DFT-PBEsol run on Rh4Ni (R-3m) finished: near-Fermi-level density of states (DOS, window half-width ≈ 0.2 eV) = 1.452 states/eV per atom, DOS spin polarization near E_F = -12.26 %, G_VRH = 156.0 GPa, E_Hill = 394.4 GPa, elastic constant C11 = 519.0 GPa, elastic constant C12 = 179.4 GPa
r2SCAN+rVV10 run on wolframite-type GaTaO4 (remark: doubtful) finished: directional harmonic mean hole mass ⟨1/m_h*⟩⁻¹ = 2.066 mₑ